{"formula": "solid Zn(C9H7N2)2 (C9H7N2 has SMILES c1ccc(-c2ccc[n-]2)nc1)", "case": "molecular crystal, P41212, Z = 4 (primitive cell)", "xc": "rev-vdW-DF2", "mean Zn-N bond length [Å]": 1.997, "shortest intermolecular C-H contact [Å]": 2.44, "shortest intermolecular N-H contact [Å]": 2.40, "shortest intermolecular C-C contact [Å]": 3.43, "shortest intermolecular Zn-C contact [Å]": 3.93}